* YSc2Ga2N5 (R3m): DFT (PBE) volume 11.4 Å³/atom
* NiAl₅ (C2/m, No. 12), under uniaxial strain of -4.5% in the [100] direction, other dimensions fixed: DFT (PBEsol) electronic density of states near the Fermi level (within about 0.2 eV) 0.350 states/eV per atom
* Bi₂SSeTe (R3m, No. 160): SevenNet-l3i5+D3(BJ) (machine-learned potential) volume 28.8 Å³/atom
* CuGaPCl (I212121): DFT (PBEsol) volume 20.1 Å³/atom
* CaCo₄O₈ (R-3m, No. 166), +2% strain applied along the [0001] axis: DFT (PBEsol) volume 11.4 Å³/atom
* Au₂Pb (Fd-3m, No. 227), (001) in-plane biaxial strain of -1%: DFT (PBEsol) elastic strain energy 1.780 meV per atom, direction-averaged in-plane stress σip (positive for tension) -1.322 GPa
* half-Heusler HfNiSi, at 4 GPa: DFT (PBE) volume 15.7 Å³/atom
* AuMnC₂O₆ (R-3, No. 148), at 5 GPa: DFT (LDA) total magnetic moment per atom 0.40 μ_B/atom
* W₂MoReSe₈ (Pm, No. 6): DFT (PBEsol) (remark: doubtful: it includes the strain energy of another functional's geometry) E_form -0.48 eV per atom
* InB₂AlP₄ (Amm2, No. 38), +2% strain applied along the [001] axis: DFT (PBE) direction-averaged hole mass mh (harmonic mean) 0.278 m0, elastic strain energy 3.621 meV per atom, longitudinal stress in uniaxial tension (+) or compression (−) 3.479 GPa
* SmCo₂Zn (P6₃/mmc, No. 194): DFT (PBE) E_form -0.17 eV per atom
* GaAl₆BAs₈ (P-42m, No. 111): PET-OMAD-S (machine-learned potential) C44 51.59 GPa, νH 0.254, theoretical Vickers hardness (Hv, empirical model) 6.408 GPa, longitudinal wave speed cL in a polycrystal 5.641 km s⁻¹, polycrystalline shear wave velocity 3.238 km s⁻¹, θD from elastic constants 384.6 K